DFT results

| Crystal | Symmetry | Case | Functional | Remark | Result |
|---|---|---|---|---|---|
| BHOC(CH₃)(CHC(CH₃)(O))(ads) → BOC(CH₃)(CHC(CH₃)(O))(ads) + H(ads) on Pt(111) | - | - | optB88-vdW//rev-vdW-DF2 | not checked against measurements | energy change of the surface reaction, each species adsorbed on its own -0.48 eV |
| gas-phase protolysis Rh(CH2CHCHCH2)Cp + HBr → Rh(CH₂CHCHCH₂)Br + CpH | - | - | PBE0-D3(BJ)//ωB97X-D3(BJ) | the same calculation in ωB97M-V missed its lab check on transition metals' reaction enthalpies | H(products) − H(reactants) at 298 K 73.7 kJ/mol |
| cubic BN | #216 | C–O defect pair (C(B)–O(N)), charge -1, spin 1/2, about Cs symmetry, nucleus: N with 4 B at 1.52 to 1.57 Å, 3.53 Å from the atom with the most spin, mean of 2 alike | HSE06 | - | p-projected spin magnetization within the atom's PAW sphere 0.005 electrons |
| Zn and Zr co-doped wurtzite GaN (16.7% and 16.7% of cation sites, respectively) | - | (0001) film at -2% biaxial strain, one quasi-random Ga32Zn8Zr8N48 cell, uniform polarization reversal through the layered hexagonal structure | r2SCAN | the same calculation in r2SCAN+rVV10 missed its lab check; real films switch at far lower fields | intrinsic E_c from the steepest slope of the path (forward) 36.8 MV/cm; intrinsic coercive field for backward switching, from the steepest slope of the energy path 36.6 MV/cm |